{"formula": "orthorhombic C8H12MnN2O4S", "sg": "No. 26", "xc": "r2SCAN+rVV10", "hole effective mass along the c axis [m_e]": 3.2}
{"formula": "monoclinic C4H6N11NaO2", "sg": "No. 15", "xc": "r2SCAN+rVV10", "hole effective mass along the c axis [m_e]": 2.3, "hole effective mass perpendicular to the bc plane [m_e]": 2.7, "m_h* along b [m_e]": 8.1}